Computed values

1. amorphous multicomponent oxide with In, Ga and Zn cations in a mole ratio of 1:3:2, Zn atom (bonded to 4 O; 3.99 Å from the defect) at an O vacancy holding one H (charge -1; as H on metal; the missing O was bonded to 3 Ga and 1 Zn; nearest metals Ga at 2.0 Å, Ga at 2.2 Å, Ga at 2.4 Å, Zn at 2.4 Å and Ga at 3.0 Å): r2SCAN (remark: such values missed their lab check; a learned potential made the glass; it may ionize in a larger cell; metals trap two of the electrons, and in HSE06 such forms are almost never as stable as charge +1; includes a lasting rearrangement of the glass) electric quadrupole interaction constant C_Q(⁶⁷Zn) 23.9 MHz, η$_{Q}$ 0.34